The point defect V_{Ba}⁰ in BaGeIrSn₂ (I4mm) was studied in r2SCAN, where its change in total supercell magnetisation on introducing a vacancy equals 0.00 Bohr magnetons.
The (131) surface of Ag3MgAu6Al2O6 (Cm) was studied in r2SCAN, where its surface energy per unit area equals 0.88 J m-2.
A (101)-oriented surface of ordered Na₁.₅Li₁.₅Sb (P4̄m2) was studied in r2SCAN+rVV10, where its surface energy per unit area equals 0.48 J m-2.
Within HSE06, Ag6GeO4(SO4) (I41/amd) is found to have an E_form of -0.77 eV atom⁻¹.
Ag6Ga7O14 (R-3) was studied in r2SCAN, where its largest atomic magnetic moment equals 0.07 Bohr magnetons, its J_s equals 0.03 T and its magnitude of the spin polarization at the Fermi level equals 13 %.
Within r2SCAN, MgB2C2 (Pnnm) is found to have an E_form of -0.23 eV atom⁻¹.
cobalt blue (CoAl₂O₄) was studied in HSE06, on the structure from r2SCAN+U+rVV10, where its ε_inf equals 3.29.
NiAl2GeO6 (Pna21) was studied in r2SCAN+U, where its E_form equals -2.49 eV atom⁻¹.
Within r2SCAN, As₃CuSi₁₇ (Pm) is found to have a mass density of 2.92 g/cm³, a decomposition energy ΔE_d (compound minus competing phases) of 68 meV atom⁻¹, a cohesive energy of 4.35 eV atom⁻¹ and an electronic DOS g(E_F) of 0.01 per eV per atom.
Within r2SCAN, MgPt2Sn3 (Pn-3m) is found to have a V/N of 21.4 A^3/atom.
Within r2SCAN, interstitial H in MgIn2N2 (R-3m) (remark: may include the filling of a band) is found to have an interstitial hydrogen binding energy of -0.87 eV.
Within r2SCAN+U, CuO₂Y (P2₁/m) (NSP calculation) is found to have a calculated E_g^dir of 2.13 eV.
K₂La₂NaO₁₂V₃ (C2/c) was studied in r2SCAN, where its calculated E_g^dir equals 4.07 eV.
The point defect Heᵢ in ζ-niobium(V) oxide was studied in r2SCAN, where its interstitial helium binding energy equals -0.96 eV, its effective volume of one added helium atom equals 8.6 Å3 and its net cell magnetic moment change ΔM for one added He atom equals 0.00 Bohr magnetons.
Within r2SCAN, ordered PtSn₀.₇₅Ge₀.₂₅ (P6₃/mmc) is found to have a mass density of 12.77 g/cm³, a decomposition energy ΔE_d (compound minus competing phases) of 45 meV atom⁻¹ and an electronic DOS g(E_F) of 0.28 per eV per atom.
ordered Mg₀.₅Zn₀.₅SiN₂ (Pc) was studied in r2SCAN+rVV10, where its V/N equals 10.4 A^3/atom.